DFT results

fcc Cu Σ5(310)[001] symmetric tilt grain boundary with substitutional Ru, coverage of 1 Ru per 0.20 nm² of grain boundary, loaded in tension perpendicular to the boundary at 0 K without Poisson contraction, 40-site bicrystal supercell with a smallest lateral dimension of 3.6 Å and boundaries separated by 12 Å, strain referenced to the pristine bicrystal's length
functional: r2SCAN
distance between the Cu-Ru neighbours that the load stretches most (at the highest stress): 3.89 Å
largest pore radius at the highest stress, measured to nuclear positions: 2.2 Å
largest lateral slip between neighbouring atoms at the highest stress: 0.5 Å